r2SCAN meta-GGA run on (110)-oriented cubic perovskite BaTiO3 surface, terminated by a half layer of O, with BaTiO beneath, from the bulk band edges finished: E_vac − E_CBM = 4.0 eV; vs lab value: BaTiO3 (P4mm): electron affinity = 3.82 eV
HSE06 hybrid DFT run on (011)-oriented orthorhombic Ba3(CO3)Cl4 surface [Pnma, No. 62], terminated by 2 Cl, with Ba beneath, from the bulk band edges finished: E_vac − E_CBM = 1.1 eV
HSE06 hybrid DFT run on (1-12)-oriented triclinic C2H5CdN3O5S surface [P-1, No. 2], O-terminated, with HO beneath, from the bulk band edges finished: E_vac − E_CBM = 1.6 eV
HSE06 hybrid DFT run on (100)-oriented monoclinic ordered CdSiAs1.5P0.5 surface [C2, No. 5], terminated by a half layer of As, with CdSi beneath, from the bulk band edges finished: E_vac − E_CBM = 3.9 eV
HSE06 hybrid DFT run on (112)-oriented α-MgSO4 surface, O-terminated, with O and O beneath, from the bulk band edges finished: E_vac − E_CBM = 1.7 eV
HSE06 hybrid DFT run on (100)-oriented half-Heusler TbNiSb surface, Ni-terminated, with TbSb beneath, from the bulk band edges (remark: 4f levels left out) finished: E_vac − E_CBM = 3.4 eV
r²SCAN+U run on (01-15)-oriented rhombohedral CaVO2 surface [R-3m, No. 166], terminated by a half layer of O, with a half layer of V, a half layer of O and Ca beneath, from the bulk band edges finished: E_vac − E_CBM = 1.1 eV
r²SCAN+U run on (010)-oriented triclinic BaTi8O16 surface [P-1, No. 2], terminated by 2 O, with 2 Ti beneath, from the bulk band edges finished: E_vac − E_CBM = 5.0 eV